Calculated properties

Ru2NiCuAl2 (space group P4mm), at 10 GPa; DFT-PBEsol; density of electronic states g(E) within roughly 0.4 eV on either side of the Fermi level 0.810 states/eV per atom
TaMo3S7Te (space group P3m1), +6.75% [11-20]/[1-100] shear strain; DFT (LDA); density of electronic states g(E) within roughly 0.4 eV on either side of the Fermi level 0.231 states/eV per atom
Si7C5Ge2 (space group R3m), pressure: 2 GPa; BEEF-vdW; density of electronic states g(E) within roughly 0.4 eV on either side of the Fermi level 0.176 states/eV per atom
Ca2PdIrIn (space group Pnma); DFT (r2SCAN); density of electronic states g(E) within roughly 0.4 eV on either side of the Fermi level 0.431 states/eV per atom; energy relative to the Pmmn ordering with 0% unlike pairs 19.23 meV/atom